rutile-type ZrO2 by r2SCAN+rVV10 -> energy relative to the fluorite structure 28.34 meV/atom
HfO2 in P42/nmc by r2SCAN -> energy relative to the fluorite structure -33.41 meV/atom